According to r²SCAN, Hf2Zr3Al (Pmc2_1, no. 26) has a plasma frequency of 2.24 eV, a rms Fermi velocity of 2.04 ×10⁵ m/s, a resistivity times mean free path of 21.4 ×10⁻¹⁶ Ω m², a lowest plasma frequency of 2.02 eV, a highest plasma frequency of 2.61 eV and a resistivity times mean free path along best axis of 16.2 ×10⁻¹⁶ Ω m².
According to r²SCAN+SOC, FeNi2Pt3 (Cmmm) has a magnetic anisotropy constant of 2.24 MJ/m³, a magnetic anisotropy energy of 0.37 meV per magnetic atom, a magnetic anisotropy field of 6.2 T, a magnetic hardness parameter of 1.84, a bound on the energy product of 164 kJ/m³ and a spin magnetisation of 0.91 T.
According to r²SCAN+rVV10, PbTcBr6 (C2/m, no. 12) has a net magnetic moment of 0.00 μB/atom.
According to r²SCAN+rVV10 shifted to the HSE06 gap, InSnTe3 (P-31m, no. 162) has a calculated onset above band gap of 0.58 eV, an onset of direct absorption at 10 per μm of 1.61 eV, a direct absorption at 589 nm of 37 per μm and an efficiency of an ideal solar cell 0.5 μm thick by direct absorption of 14.3 %.
According to r²SCAN, Mn5Fe3 (Cmmm, no. 65) has a unscreened plasma energy of free electrons of 2.98 eV, a least unscreened plasma energy over polarisations of 2.60 eV, a lowest plasmon of 8.38 eV, a plasmonic quality −ε1/ε2 at 633 nm of 0.05, a sunlight absorbed by an opaque piece of 40 % and a daylight through a 10 nm film of 16 %.
According to r²SCAN, HfCoPt2 (I4/mmm, no. 139) has a volume of 15.3 Å³/atom.
At the r²SCAN level, ZnGa6Al (Amm2, no. 38) shows a nearest neighbours (Zn–Ga) of 2.64 Å, a nearest neighbours (Ga–Al) of 2.69 Å and a nearest neighbours (Ga–Ga) of 2.69 Å.
According to r²SCAN, CaYCuTe2S (Cmcm, no. 63) has a distance to the next valence band of 0.00 eV.
According to r²SCAN, RbK2PtO2 (Pnnm, no. 58) has a cohesive energy with spin-orbit coupling of 3.30 eV/atom.
At the r²SCAN level, La6RuPdPt2 (R3, no. 146) shows an interband ε2 (3 eV) of 11 and an interband ε2 (5 eV) of 6.7.
At the r²SCAN level, MoPd4Pt (P2/m, no. 10) shows a states at the Fermi level of 0.87 per eV per atom.
According to r²SCAN+rVV10, PbGdAuTe3 (Cmcm, no. 63) has a formation energy of -0.83 eV/atom.
At the r²SCAN+U level, CeAc(BO3)2 (C2/c, no. 15) shows a hole mass (at 2° from c) of 42 m_e.
According to r²SCAN, AcFePH (P4/nmm, no. 129) has a states at the Fermi level of 0.10 per eV per atom.
At the r²SCAN+rVV10 level, TlCePdSe3 (P2_1/m, no. 11) shows a nearest neighbours (Pd–Se) of 2.47 Å, a nearest neighbours (Ce–Se) of 2.83 Å and a nearest neighbours (Tl–Se) of 3.25 Å.
According to r²SCAN, Ce2Fe12P7 (P-6, no. 174) has a plasma frequency of 0.95 eV, a rms Fermi velocity of 1.34 ×10⁵ m/s, a resistivity times mean free path of 90.8 ×10⁻¹⁶ Ω m², a lowest plasma frequency of 0.44 eV, a highest plasma frequency of 1.53 eV and a resistivity times mean free path along best axis of 39.2 ×10⁻¹⁶ Ω m².